Calculated properties

Compound, Symmetry, Case, Theory, Remark, Result
"GeH4 on unpassivated, bare Pt(111)", -, "coverage 0.94 per nm², reacted: split into GeH (on Pt) and 3 × H (on Pt), 3 Ge-H bonds opened", r²SCAN+rVV10, this method missed its lab check, reactive adsorption energy from the gas (negative if exothermic) -3.71 eV
CF3C(O)2CHC(CF3)O* fragmentation step giving CHC(CF3)O* + CF3C(O)O* on an Ir(211) slab, -, -, optB88-vdW//rev-vdW-DF2, not checked against measurements, reaction energy (each species adsorbed separately) -1.33 eV
the gas-phase dissociative electron attachment e⁻ + NFCl2 → NFCl⁻ (as loosely held pieces) + Cl, -, -, r²SCAN-D4//ωB97X-D3(BJ), not checked against measurements; a ground state's spin is unsure, thermochemical threshold energy at 0 K -0.26 eV
"heavily boron-doped germanium (Fd-3m, 3.12% of sites substituted, 1.4×10²¹ cm⁻³)", -, "periodic neutral impurities, r2SCAN lattice of the undoped host, spin-orbit coupling neglected, conduction band minimum taken at the L point", DFT-r2SCAN, not checked against measurements, Fermi level below the valence band edge (undoped host with as many holes in rigid bands) 0.495 eV; density of states at the Fermi level (undoped host with as many holes in rigid bands) 4.8e+21 per eV per cm³
monoclinic hafnium zirconate, Pc, "(F_O + V_O) complex, polar orthorhombic phase, Hf and Zr in alternate (001) planes, charge 0, spin 1/2, on the O site with 2 Hf and 1 Zr at a mean 2.11 Å and the O site with 2 Hf and 2 Zr at a mean 2.19 Å, about C1 symmetry, nucleus: O with 2 Hf at 2.03 to 2.17 Å and 1 Zr at 2.09 Å, 3.58 Å from the atom with the most spin", DFT-HSE06, -, net p spin on the atom (in its PAW sphere) 0.015 electrons
tetragonal moly disilicide, I4/mmm, "free-standing 0.56 nm diameter [100] nanowire, periodic Mo2Si4 cell of 6 atoms, current parallel to the wire, at 300 K", PBEsol + non-self-consistent spin-orbit coupling on rescaled r²SCAN geometries, not checked against measurements; partly reconstructed from the ideal cut; very sensitive to the Fermi level, ballistic conductance (Fermi level shifted by -0.2 eV) 3.41 G₀; ballistic conductance (Fermi level shifted by -0.1 eV) 2.07 G₀; ballistic conductance (Fermi level shifted by +0.1 eV) 2.01 G₀; ballistic conductance (Fermi level shifted by +0.2 eV) 3.89 G₀
the reaction CHOH* → COH* + H* on Rh(111), -, -, r²SCAN+rVV10//rev-vdW-DF2, not checked against measurements; the slab's lower magnetic state isn't used, reaction energy (each species adsorbed separately) -1.01 eV
OSiO adsorbed on Al-terminated γ-TiAl(110), -, -, optB88-vdW//rev-vdW-DF2, the same calculation in rev-vdW-DF2 missed its lab check, "formation energy (against H2O(g), SiH4(g) and H2(g)) -3.60 eV"
gaseous CH2SiH3, -, name: silylmethyl radical, PBE0-D3(BJ)//ωB97X-D3(BJ), this method's mean absolute error is over its lab check's limit, adiabatic electron affinity 0.91 eV
diamond-cubic germanium, Fd-3m, "(S_Ge + O_i) complex, at the experimental lattice parameters, charge state +2", DFT-r2SCAN, such values missed their lab check; one k-point can split like atoms by about 0.3 eV, "initial-state Ge 2p binding-energy shift from the perfect crystal (one atom 3.6 Å from the defect's centre, the highest in value of 3 sorts there) 1.04 eV; initial-state Ge 2p binding-energy shift from the perfect crystal (mean over 2 atoms 4.0 Å from the defect's centre) 0.17 eV; initial-state Ge 2p binding-energy shift from the perfect crystal (one atom 4.7 Å from the defect's centre) 0.43 eV; initial-state Ge 2p binding-energy shift from the perfect crystal (mean over 2 atoms 4.8 Å from the defect's centre) 0.46 eV; initial-state Ge 2p binding-energy shift from the perfect crystal (one atom 5.0 Å from the defect's centre) 0.24 eV; initial-state Ge 2p binding-energy shift from the perfect crystal (one atom 5.3 Å from the defect's centre) 0.38 eV"
"Co ad-cluster of 3 atoms on Si(111) with full H termination, one H to each top Si atom", -, "lowest-energy structure found, surface reactions included", r²SCAN+rVV10, "this method missed its lab check; an atom lies within the surface; includes the cost of raising sunken adatoms to the surface; it reacts with the surface, and a lower structure may well be missing", binding energy per atom against isolated adatoms (positive if bound) 0.30 eV
bare W(110), -, "surface W atom (bonded to 10 W, and to C and Mo of the adsorbate; level with the adsorbate-free surface's top heavy atom; one of 3 alike) beside reacted Mo(CO)6 (split into C5MoO5 (on W) and CO (on W)), coverage 0.88 per nm²", PBEsol ΔSCF on r²SCAN+rVV10 geometries, "its lab check passed, but had no case like this; other products may be lower", "core-level W 4f7/2 binding energy (from the Fermi level, calibrated to one measured line) 31.15 eV; core-level W 4f7/2 binding-energy shift (relative to the substrate's own line) -0.24 eV"
second intermediate in the aqueous cleavage of the Si-O bond of SiF3-OSi(CH3)3 (a cluster model of a silylated oxide or low-k film) by HF, -, "3 further explicit waters, etchant at 1 mol/L, associative path; at this point: adduct", ωB97M-V/SMD//B3LYP-D4, -, Si-O Wiberg bond order (bond to the leaving group) 0.41; intrinsic atomic orbital charge on the central Si 2.00 e; intrinsic atomic orbital charge on the leaving O -0.81 e
wurtzite zinc monoxide, P63mc, "(V_O + V_Zn) complex, charge +1, spin 1/2, about C1 symmetry, nucleus: O with 4 Zn at 1.95 to 1.98 Å, 3.02 Å from the atom with the most spin", DD-PBE0 on HSE06 geometries, -, isotropic ¹⁷O hyperfine coupling a -4.04 MHz; axial ¹⁷O hyperfine coupling b (A∥ = a + 2b) -6.37 MHz; quadrupole coupling eQVzz/h of ¹⁷O -0.66 MHz; net spin on the atom (in its Voronoi cell) 0.035 electrons
amorphous In-Ga-Zn-O (In:Ga:Zn = 10:1:1), -, "O atom (bonded to 2 In and 1 Ga; 3.65 Å from the defect) at an O vacancy (charge +2; the missing O was bonded to 3 In; nearest metals In at 1.7 Å, In at 2.3 Å, In at 2.4 Å, In at 3.1 Å and In at 3.3 Å)", LAK on r²SCAN geometries, "such values missed their lab check; a learned potential made the glass; includes a lasting rearrangement of the glass; the sign means little, as η is near 1", quadrupole coupling C_Q of ¹⁷O 4.44 MHz
the coincidence interface of tetragonal WSi2(110) with Ti-terminated TiN(111), -, "matched at 4:9 surface cells, rotated by 0.2°, TiN strained by 1.2% and 0.4%", DFT-r2SCAN, not checked against measurements; an idealized interface, "work of cleaving inside the WSi2, leaving its interfacial layer attached 4.30 J/m²"